wolframite-type GaTaO4 (P2/c), (010) surface, 11.2 Å film
functional: SOGGA
electron affinity (EA): 4.2 eV

Y$_{2}$Ge$_{3}$N$_{4}$O$_{3}$(100) slab (P$\bar{4}$2$_{1}$m), 11.7 Å thick film
functional: OFR2
electron affinity (EA): 3.0 eV

AlMo$_{4}$S$_{8}$(001) slab (I$\bar{4}$m2), 9.7 Å thick film
functional: HISS
remark: doubtful: this k-mesh is coarse for a metal
electron affinity (EA): 4.7 eV

Cu$_{2}$ScYO$_{4}$(11$\bar{2}$0) slab (P$\bar{3}$m1), 8.4 Å thick film
functional: r2SCAN+rVV10
electron affinity (EA): 1.6 eV

TaMg$_{2}$N$_{3}$(110) slab (C2/c), 14.9 Å thick film
functional: HSEsol
electron affinity (EA): 2.0 eV

Hg$_{2}$Cd$_{2}$MgTe$_{5}$(010) slab (Imm2), 6.9 Å thick film
functional: HSE
electron affinity (EA): 3.7 eV

Sn$_{2}$ZrHfS$_{8}$, film with its surfaces parallel to the (100) planes, ~12 Å thick, outermost S replaced by Te
functional: TASK
electron affinity (EA): 5.1 eV

SnPbS$_{2}$(010) slab (C2/m), 12.3 Å thick film
functional: r²SCAN
remark: doubtful: the cells may differ in a second way, such as a distortion that only some of them made, so their differences needn't come from the stated change
electron affinity (EA): 3.4 eV